Relaxed structures from a DFT study of F on C's site at the C core of the 90° Shockley partial in SiC (F-43m)

They can include metastable forms and reference structures, such as a clean host or a free molecule. Learned potentials proposed many of the starting structures, and made any amorphous part.

The defect in the perfect supercell (C287FSi288, net moment 0.5 μB), relaxed in r2SCAN:
576
Lattice="16.0065 -15.0911 0 16.0065 15.0911 0 0 0 12.3218" pbc="T T T"
C 16.009 -13.198 0.009
Si 17.787 -12.572 0.006
C 12.453 -10.675 0.01
C 17.786 -10.686 0.003
Si 14.232 -10.051 0.007
Si 19.563 -10.06 0.001
C 8.891 -8.17 0.007
C 14.23 -8.167 0.004
Si 10.67 -7.541 0.006
Si 16.008 -7.54 0.001
C 10.67 -5.656 0.004
C 16.01 -5.655 -0.001
Si 7.112 -5.029 0.006
Si 12.449 -5.028 0.002
C 7.112 -3.144 0.005
C 12.45 -3.143 0.001
Si 3.555 -2.515 0.008
Si 8.891 -2.516 0.003
C 3.555 -0.629 0.007
C 8.891 -0.63 0.002
C 24.912 -0.561 0.029
C 30.241 -0.619 0.018
Si 0.006 0.008 0.014
Si 5.334 -0.002 0.005
Si 10.67 -0.003 0
Si 21.343 0.005 -0.001
Si 26.69 0.055 0.03
C 5.333 1.884 0.002
C 21.344 1.889 0.002
C 26.684 1.923 0.02
Si 7.112 2.509 0
Si 17.783 2.518 0
Si 23.12 2.522 0.009
Si 28.464 2.537 0.014
C 17.784 4.403 0.002
C 23.121 4.405 0.006
Si 14.227 5.029 0
Si 19.561 5.033 0.004
Si 24.898 5.038 0.009
C 14.225 6.918 0.002
C 19.561 6.918 0.007
Si 16.005 7.547 0.005
Si 21.34 7.548 0.007
C 16.002 9.434 0.01
C 21.339 9.433 0.008
Si 12.457 10.075 0.004
Si 17.783 10.063 0.01
C 17.781 11.949 0.011
Si 14.251 12.587 0.031
C 28.491 -3.137 0.068
Si 25.034 -2.412 0.079
Si 15.121 -12.569 1.55
C 15.119 -10.684 1.546
C 20.453 -10.688 1.54
Si 16.897 -10.057 1.544
Si 11.562 -10.05 1.55
C 11.56 -8.167 1.547
C 16.898 -8.17 1.541
C 22.233 -8.174 1.535
Si 8.002 -7.541 1.548
Si 13.34 -7.54 1.544
Si 18.676 -7.543 1.538
C 8.001 -5.657 1.547
C 13.34 -5.655 1.542
C 18.682 -5.655 1.534
C 24.016 -5.658 1.53
Si 9.78 -5.029 1.545
Si 15.119 -5.027 1.539
Si 20.461 -5.027 1.53
Si 25.783 -5.019 1.542
C 4.443 -3.143 1.549
C 9.78 -3.143 1.543
C 15.12 -3.142 1.537
C 20.482 -3.14 1.52
Si 6.223 -2.516 1.546
Si 11.56 -2.516 1.541
Si 16.899 -2.513 1.534
Si 22.272 -2.509 1.514
C 6.223 -0.629 1.545
C 11.56 -0.63 1.54
C 16.898 -0.627 1.536
C 22.242 -0.624 1.534
Si 2.67 0.002 1.549
Si 8.003 -0.003 1.542
Si 13.339 -0.001 1.538
Si 18.675 0.003 1.536
C 2.668 1.889 1.546
C 8.002 1.884 1.54
C 13.339 1.885 1.538
C 18.675 1.889 1.539
Si 4.447 2.515 1.543
Si 9.782 2.509 1.539
Si 15.117 2.515 1.539
Si 20.452 2.519 1.542
C 9.781 4.398 1.537
C 15.116 4.403 1.54
C 20.452 4.404 1.545
Si 6.224 5.027 1.538
Si 11.559 5.026 1.534
Si 16.895 5.031 1.543
Si 22.23 5.035 1.547
C 11.557 6.923 1.531
C 16.893 6.919 1.546
C 22.229 6.92 1.547
Si 8.003 7.541 1.536
Si 13.34 7.547 1.541
Si 18.673 7.547 1.547
C 13.331 9.436 1.545
C 18.671 9.434 1.55
Si 20.451 10.062 1.549
C 25.823 -3.138 1.596
Si 27.595 -2.506 1.595
C 0.892 -0.625 1.553
C 27.572 -0.618 1.56
Si 24.008 0.03 1.562
Si 29.353 0.011 1.558
C 24.009 1.908 1.556
C 29.348 1.896 1.553
Si 25.788 2.537 1.558
C 25.788 4.416 1.552
Si 15.118 10.065 1.551
C 15.129 11.952 1.566
Si 16.904 12.579 1.557
C 16.007 -13.201 3.09
Si 17.786 -12.573 3.086
C 12.45 -10.683 3.089
C 17.785 -10.687 3.084
Si 14.228 -10.055 3.086
Si 19.563 -10.06 3.081
C 8.891 -8.168 3.089
C 14.228 -8.17 3.084
C 19.564 -8.173 3.078
Si 10.67 -7.54 3.087
Si 16.007 -7.542 3.081
Si 21.341 -7.546 3.076
C 10.67 -5.656 3.085
C 16.009 -5.656 3.078
C 21.345 -5.658 3.072
Si 7.111 -5.029 3.087
Si 12.449 -5.028 3.082
Si 17.787 -5.028 3.074
Si 23.12 -5.029 3.071
C 7.111 -3.143 3.087
C 12.45 -3.143 3.08
C 17.793 -3.142 3.07
C 23.13 -3.142 3.066
C 28.472 -3.141 3.12
Si 3.557 -2.514 3.092
Si 8.891 -2.516 3.084
Si 14.228 -2.514 3.077
Si 19.572 -2.512 3.064
Si 24.9 -2.504 3.095
C 3.557 -0.628 3.089
C 8.892 -0.63 3.082
C 14.229 -0.629 3.077
C 19.567 -0.627 3.074
C 24.901 -0.619 3.091
C 30.237 -0.624 3.097
Si 0.003 0.005 3.093
Si 5.335 0 3.086
Si 10.67 -0.003 3.08
Si 16.006 0.001 3.076
Si 21.341 0.004 3.075
Si 26.679 0.012 3.098
C 5.335 1.886 3.083
C 10.671 1.884 3.079
C 16.006 1.888 3.079
C 21.342 1.889 3.082
C 26.678 1.895 3.094
Si 7.113 2.513 3.081
Si 12.449 2.513 3.077
Si 17.783 2.518 3.08
Si 23.116 2.53 3.091
Si 28.457 2.524 3.092
C 7.114 4.4 3.078
C 12.448 4.402 3.075
C 17.784 4.404 3.083
C 23.118 4.411 3.09
Si 8.891 5.026 3.077
Si 14.227 5.031 3.079
Si 19.561 5.033 3.085
Si 24.897 5.041 3.091
C 8.893 6.915 3.074
C 14.225 6.919 3.082
C 19.561 6.919 3.087
Si 10.669 7.544 3.075
Si 16.005 7.547 3.086
Si 21.34 7.548 3.088
C 10.674 9.432 3.068
C 16.002 9.434 3.091
C 21.339 9.433 3.089
Si 12.452 10.064 3.091
Si 17.783 10.063 3.091
C 17.786 11.949 3.097
Si 14.24 12.582 3.106
Si 15.118 -12.573 4.629
C 15.116 -10.687 4.627
C 20.452 -10.69 4.621
Si 11.559 -10.056 4.629
Si 16.895 -10.059 4.624
C 11.559 -8.171 4.627
C 16.895 -8.173 4.621
C 22.23 -8.176 4.615
Si 8.001 -7.542 4.629
Si 13.338 -7.543 4.624
Si 18.672 -7.546 4.618
C 8.001 -5.657 4.628
C 13.338 -5.657 4.622
C 18.673 -5.659 4.615
C 24.01 -5.661 4.61
Si 9.78 -5.029 4.625
Si 15.117 -5.029 4.618
Si 20.449 -5.031 4.61
Si 25.787 -5.034 4.608
C 4.443 -3.143 4.632
C 9.781 -3.144 4.624
C 15.118 -3.143 4.616
C 20.451 -3.144 4.607
C 25.792 -3.146 4.616
Si 6.223 -2.516 4.628
Si 11.56 -2.516 4.621
Si 16.895 -2.514 4.611
Si 22.223 -2.512 4.6
Si 27.57 -2.511 4.646
C 0.888 -0.627 4.633
C 6.223 -0.629 4.626
C 11.561 -0.63 4.62
C 16.896 -0.628 4.616
C 22.23 -0.626 4.616
C 27.566 -0.626 4.638
Si 2.667 0.001 4.629
Si 8.002 -0.003 4.623
Si 13.339 -0.002 4.617
Si 18.673 0.002 4.614
Si 24.005 0.011 4.623
Si 29.347 0.005 4.636
C 2.667 1.887 4.627
C 8.002 1.884 4.62
C 13.339 1.884 4.616
C 18.674 1.888 4.62
C 24.008 1.893 4.63
C 29.344 1.89 4.632
Si 4.446 2.514 4.623
Si 9.781 2.51 4.619
Si 15.117 2.515 4.619
Si 20.451 2.518 4.622
Si 25.787 2.523 4.632
C 9.781 4.398 4.616
C 15.116 4.403 4.62
C 20.451 4.404 4.626
C 25.787 4.406 4.63
Si 6.223 5.027 4.618
Si 11.56 5.024 4.615
Si 16.895 5.032 4.623
Si 22.229 5.035 4.63
C 11.56 6.913 4.611
C 16.892 6.919 4.627
C 22.229 6.92 4.63
Si 8.001 7.54 4.613
Si 13.339 7.545 4.623
Si 18.672 7.547 4.628
C 13.336 9.433 4.631
C 18.669 9.434 4.632
Si 15.117 10.062 4.634
Si 20.45 10.062 4.63
C 15.117 11.949 4.646
Si 16.896 12.578 4.638
Si 23.11 -5.034 6.142
C 23.109 -3.145 6.139
Si 19.548 -2.514 6.144
Si 24.885 -2.511 6.114
Si 10.669 7.532 6.148
C 10.671 9.421 6.145
Si 16.004 -15.089 6.173
C 16.004 -13.204 6.17
Si 17.783 -12.576 6.167
C 12.447 -10.687 6.169
C 17.782 -10.69 6.164
Si 14.226 -10.058 6.167
Si 19.56 -10.063 6.161
C 8.891 -8.172 6.169
C 14.226 -8.173 6.164
C 19.56 -8.176 6.158
Si 21.336 -7.55 6.154
Si 10.669 -7.543 6.167
Si 16.003 -7.545 6.161
C 10.67 -5.658 6.165
C 16.004 -5.659 6.159
C 21.337 -5.662 6.151
Si 7.111 -5.029 6.168
Si 12.449 -5.03 6.162
Si 17.779 -5.031 6.154
C 7.112 -3.144 6.167
C 12.45 -3.144 6.161
C 17.778 -3.144 6.152
C 28.447 -3.143 6.193
Si 3.552 -2.515 6.173
Si 8.891 -2.516 6.164
Si 14.228 -2.515 6.158
C 3.553 -0.629 6.17
C 8.892 -0.631 6.162
C 14.229 -0.629 6.158
C 19.561 -0.628 6.155
C 24.896 -0.628 6.162
C 30.23 -0.627 6.177
Si 5.333 -0.002 6.166
Si 10.67 -0.004 6.16
Si 16.006 0 6.157
Si 21.334 0.006 6.153
Si 26.676 0.007 6.172
C 5.333 1.884 6.163
C 10.671 1.882 6.158
C 16.006 1.887 6.159
C 21.34 1.889 6.163
C 26.675 1.889 6.173
Si 7.112 2.51 6.16
Si 12.45 2.508 6.156
Si 17.783 2.517 6.161
Si 23.117 2.518 6.168
Si 28.455 2.52 6.171
C 7.112 4.397 6.158
C 12.451 4.393 6.153
C 17.783 4.403 6.164
C 23.12 4.402 6.171
Si 8.89 5.021 6.155
Si 14.227 5.029 6.161
Si 19.561 5.032 6.166
Si 24.897 5.034 6.17
C 8.891 6.909 6.152
C 14.225 6.918 6.164
C 19.561 6.918 6.168
Si 16.004 7.547 6.168
Si 21.339 7.548 6.169
C 15.999 9.435 6.175
C 21.339 9.433 6.17
Si 12.447 10.061 6.17
Si 17.78 10.062 6.174
C 17.776 11.948 6.18
Si 14.222 12.579 6.184
C 25.774 -3.155 7.642
Si 15.116 -12.574 7.71
C 15.114 -10.689 7.707
C 20.449 -10.693 7.701
Si 11.559 -10.057 7.709
Si 16.893 -10.062 7.704
C 11.559 -8.173 7.707
C 16.892 -8.175 7.701
C 22.226 -8.182 7.695
Si 8.001 -7.543 7.708
Si 13.337 -7.544 7.704
Si 18.668 -7.549 7.697
C 8.001 -5.658 7.707
C 13.338 -5.658 7.703
C 18.667 -5.662 7.695
C 24.002 -5.671 7.685
Si 25.778 -5.059 7.664
Si 9.78 -5.03 7.705
Si 15.116 -5.03 7.7
Si 20.439 -5.037 7.687
C 4.442 -3.144 7.711
C 9.781 -3.144 7.704
C 15.118 -3.144 7.699
C 20.429 -3.149 7.683
Si 6.222 -2.517 7.707
Si 11.56 -2.517 7.702
Si 16.895 -2.515 7.697
Si 22.183 -2.514 7.658
Si 27.551 -2.508 7.727
C 0.882 -0.629 7.714
C 6.222 -0.631 7.705
C 11.56 -0.631 7.7
C 16.896 -0.629 7.698
C 22.225 -0.63 7.696
C 27.56 -0.628 7.718
Si 2.664 -0.002 7.71
Si 8.002 -0.005 7.702
Si 13.339 -0.003 7.699
Si 18.673 0.001 7.698
Si 24 0.001 7.693
Si 29.343 0.003 7.716
C 2.664 1.885 7.707
C 8.001 1.881 7.7
C 13.339 1.884 7.698
C 18.674 1.887 7.701
C 24.011 1.88 7.714
C 29.341 1.888 7.713
Si 4.443 2.511 7.703
Si 9.781 2.504 7.697
Si 15.117 2.514 7.7
Si 20.451 2.518 7.704
Si 25.789 2.518 7.712
C 9.781 4.39 7.694
C 15.115 4.402 7.701
C 20.451 4.403 7.706
C 25.786 4.402 7.71
Si 6.22 5.021 7.697
Si 11.563 5.01 7.69
Si 16.894 5.03 7.704
Si 22.229 5.032 7.709
C 11.564 6.893 7.681
C 16.892 6.918 7.707
C 22.229 6.918 7.709
Si 7.997 7.526 7.689
Si 13.337 7.543 7.704
Si 18.672 7.546 7.709
C 13.324 9.438 7.717
C 18.67 9.432 7.712
Si 15.108 10.063 7.717
Si 20.45 10.061 7.71
C 15.089 11.95 7.734
Si 16.882 12.577 7.722
Si 24.753 -2.493 8.999
Si 17.782 -12.577 9.246
C 12.447 -10.686 9.25
C 17.781 -10.691 9.244
Si 14.227 -10.057 9.247
Si 19.558 -10.066 9.241
C 8.891 -8.172 9.248
C 14.227 -8.172 9.245
C 19.556 -8.179 9.238
Si 21.329 -7.559 9.232
Si 10.669 -7.542 9.247
Si 16.005 -7.544 9.242
C 10.67 -5.658 9.245
C 16.006 -5.658 9.241
C 21.327 -5.67 9.229
Si 23.09 -5.058 9.21
Si 7.112 -5.03 9.248
Si 12.449 -5.029 9.243
Si 17.783 -5.03 9.238
C 23.066 -3.156 9.193
C 7.112 -3.144 9.247
C 12.45 -3.144 9.242
C 17.787 -3.144 9.239
Si 8.891 -2.517 9.244
Si 14.228 -2.515 9.24
Si 19.562 -2.514 9.236
C 3.553 -0.631 9.249
C 8.891 -0.631 9.243
C 14.228 -0.629 9.239
C 19.565 -0.629 9.239
Si 5.332 -0.004 9.246
Si 10.67 -0.004 9.241
Si 16.006 0.001 9.239
Si 21.338 0.004 9.241
C 5.331 1.881 9.243
C 10.67 1.881 9.239
C 16.006 1.887 9.24
C 21.342 1.887 9.244
Si 7.11 2.505 9.241
Si 12.449 2.509 9.239
Si 17.783 2.517 9.242
C 7.108 4.39 9.238
C 12.448 4.396 9.237
C 17.783 4.403 9.244
C 23.12 4.402 9.249
Si 8.887 5.007 9.233
Si 14.226 5.028 9.241
Si 19.561 5.032 9.246
Si 24.897 5.035 9.25
C 8.886 6.892 9.23
C 14.223 6.917 9.244
C 19.561 6.918 9.248
Si 10.676 7.485 9.212
Si 16.004 7.546 9.248
Si 21.34 7.547 9.249
C 10.674 9.368 9.199
C 21.339 9.432 9.249
Si 16.003 -15.09 9.254
C 16.003 -13.204 9.25
C 28.365 -3.134 9.32
Si 3.553 -2.516 9.251
C 24.908 -0.672 9.265
C 30.224 -0.625 9.261
Si 26.69 0.005 9.259
C 26.673 1.886 9.255
Si 23.118 2.519 9.251
Si 28.457 2.521 9.254
C 16 9.433 9.253
Si 12.433 10.061 9.262
Si 17.781 10.061 9.252
C 17.778 11.947 9.255
Si 14.189 12.582 9.282
F 25.439 -3.642 10.189
Si 25.748 -5.316 10.712
Si 15.124 -12.564 10.791
C 15.12 -10.681 10.788
C 20.445 -10.698 10.781
Si 11.561 -10.053 10.79
Si 16.897 -10.056 10.785
C 11.56 -8.17 10.787
C 16.897 -8.17 10.782
C 22.211 -8.198 10.774
Si 8.002 -7.543 10.789
Si 13.339 -7.541 10.786
Si 18.674 -7.544 10.78
C 8.001 -5.658 10.788
C 13.339 -5.656 10.784
C 18.678 -5.657 10.777
C 23.97 -5.723 10.76
Si 9.781 -5.029 10.786
Si 15.118 -5.028 10.781
Si 20.454 -5.03 10.776
C 4.443 -3.144 10.79
C 9.781 -3.144 10.785
C 15.119 -3.142 10.78
C 20.47 -3.143 10.775
Si 6.223 -2.517 10.787
Si 11.56 -2.516 10.782
Si 16.897 -2.514 10.779
Si 22.248 -2.509 10.771
C 0.885 -0.628 10.793
C 6.222 -0.631 10.786
C 11.56 -0.63 10.781
C 16.897 -0.628 10.779
C 22.238 -0.627 10.779
C 27.583 -0.56 10.816
Si 2.666 -0.001 10.789
Si 8.002 -0.005 10.783
Si 13.339 -0.002 10.78
Si 18.674 0.002 10.78
Si 24.009 0.004 10.802
Si 29.364 0.029 10.802
C 2.664 1.884 10.787
C 8.001 1.882 10.781
C 13.338 1.885 10.78
C 18.674 1.888 10.782
C 24.014 1.886 10.787
C 29.354 1.908 10.796
Si 4.442 2.509 10.784
Si 9.781 2.506 10.78
Si 15.117 2.514 10.78
Si 20.452 2.518 10.785
Si 25.79 2.526 10.795
C 9.78 4.393 10.777
C 15.115 4.402 10.782
C 20.452 4.403 10.786
C 25.788 4.408 10.79
Si 6.214 5.01 10.778
Si 11.56 5.015 10.779
Si 16.895 5.031 10.784
Si 22.23 5.033 10.788
C 11.558 6.907 10.775
C 16.892 6.918 10.787
C 22.23 6.918 10.789
Si 7.975 7.484 10.771
Si 13.339 7.542 10.784
Si 18.672 7.546 10.789
C 13.33 9.434 10.791
C 18.67 9.433 10.791
Si 15.115 10.062 10.793
Si 20.45 10.061 10.79
C 15.106 11.949 10.802
Si 16.892 12.578 10.794
Si 27.571 -2.412 10.948
C 19.565 -8.171 12.32
Si 21.341 -7.546 12.318
C 21.357 -5.652 12.311
Si 17.787 -5.027 12.318
Si 23.139 -5.029 12.312
C 17.793 -3.141 12.316
C 23.224 -3.133 12.273
Si 14.228 -2.514 12.32
Si 19.572 -2.512 12.313
C 14.229 -0.629 12.32
C 19.568 -0.627 12.318
Si 16.006 0.001 12.319
C 10.67 1.883 12.321
C 16.006 1.888 12.32
Si 12.449 2.511 12.32
C 7.111 4.396 12.319
C 12.449 4.398 12.319
Si 8.89 5.016 12.319
C 8.887 6.907 12.315
Si 10.665 7.527 12.312
C 10.652 9.464 12.288
